With hybrid DFT (HSE06), we obtain for an In6PN5(10-10) slab (P31m, trigonal) (slab thickness = 5.5 Å) a VBM depth below vacuum of 5.5 eV.

Calculations on ZnHgSSe (P3m1, trigonal) with DFT (PBE) yield a cell parameter a of 4.140 Å, a c lattice constant of 6.803 Å, a calculated density of 6.200 g/cm³, a mean nearest-neighbour distance of 2.451 Å and a mean bond length at the Se site for 4-fold coordination of 2.559 Å.

With DFT (PBEsol), we obtain for a magnesium-on-silver substitution (next to 2 Ag, 6 Mo and 4 Pt) in WMo3Pt2Ag2 (Pm, monoclinic) (25% Mg doping) an electronic density of states near the Fermi level (within about 0.4 eV) of 0.796 states/eV per atom.

Calculations on a Ga3PAsSb(11-20) slab (P3m1, trigonal) (slab thickness = 4.1 Å) with hybrid DFT (HSE06) yield a VBM depth below vacuum of 5.6 eV.